{"compound": "BFe2Sb", "space_group": "P21", "method": "DFT (PBE)", "shortest Fe nearest-neighbour distance [Å]": 1.981, "distance from Fe to its farthest first-shell neighbor [Å]": 2.175}
{"compound": "FeKTe2", "space_group": "C2/c", "method": "DFT (PBE)", "shortest Fe nearest-neighbour distance [Å]": 2.541, "distance from Fe to its farthest first-shell neighbor [Å]": 2.555}